PtMn in Pm-3m by r2SCAN-L (remark: not the ground state) -> magnetic moment 2.26 μB/atom
V5Zn in Cmmm by HSE -> lowest optical phonon at the zone centre (negative if imaginary) 139.7 cm⁻¹
LiIrS2 in R-3m by GGA-PBEsol (remark: doubtful) -> mean electronic relative permittivity 11.45, long-wavelength refractive index (mean over directions) 3.384
SrAg2GaGe in I4mm by r²SCAN -> lattice constant a 4.533 Å, lattice constant c 10.52 Å, density 6.850 g/cm³, mean distance to the nearest neighbour 2.740 Å
SrSc2S4 in I422, on the lattice of SrAl2S4 by r²SCAN -> static dielectric constant 10.5
YBS3 in C2/m, +0.75% biaxial strain in the (001) plane by HSE -> volume 18.2 Å³/atom
Si3Ge2Sn in P3m1, -2.4% uniaxial strain along [0001] by WC -> density of states within about 0.2 eV of the Fermi level 0.074 states/eV per atom
Y2Si2S7 in C2/m by r²SCAN -> hole mass (harmonic mean over directions) 0.973 m_e